- LiNi3AlO5 [C2/m], start: r²SCAN: spin-polarised G0W0 from r2SCAN (with PBEsol+U's spin-orbit coupling added) r2SCAN+G0W0 band gap with SOC 4.12 eV, conduction band edge spin splitting (r2SCAN+G0W0 with SOC) 0.00 eV, position of the lowest empty d state relative to the CBM from r²SCAN-based G₀W₀ with spin-orbit coupling 0.00 eV
- NiMnF$_{6}$ (nickel manganese fluoride) [R$\bar{3}$], start: r²SCAN: spin-polarised G0W0 from r2SCAN (with r2SCAN+U's spin-orbit coupling added) r2SCAN+G0W0 band gap with SOC 3.82 eV, conduction band edge spin splitting (r2SCAN+G0W0 with SOC) 0.38 eV, position of the lowest empty d state relative to the CBM from r²SCAN-based G₀W₀ with spin-orbit coupling 0.00 eV
- MgMo$_{2}$O$_{4}$ (magnesium molybdenum oxide) [Fd$\bar{3}$m], start: r²SCAN: spin-polarised G0W0 from r2SCAN (with PBEsol+U's spin-orbit coupling added) r2SCAN+G0W0 band gap with SOC 2.29 eV, conduction band edge spin splitting (r2SCAN+G0W0 with SOC) 0.00 eV, position of the lowest empty d state relative to the CBM from r²SCAN-based G₀W₀ with spin-orbit coupling 0.00 eV
- Li$_{2}$NiO$_{2}$ (lithium nickel oxide) [P$\bar{3}$m1], start: r²SCAN: spin-polarised G0W0 from r2SCAN (with r2SCAN+U's spin-orbit coupling added) r2SCAN+G0W0 band gap with SOC 5.29 eV, conduction band edge spin splitting (r2SCAN+G0W0 with SOC) 0.00 eV